First-principles data

[GGA-PBEsol] Ce1 Pd1 Sb1 in P6₃/mmc: polycrystalline shear wave velocity = 1.935 km s⁻¹, θD^el = 226.1 K
[MACE-MPA-0 (machine-learned potential)] Ag1 Au2 Ba3 Mg6 Pt3 in Fmm2: polycrystalline shear wave velocity = 1.654 km s⁻¹, θD^el = 188.8 K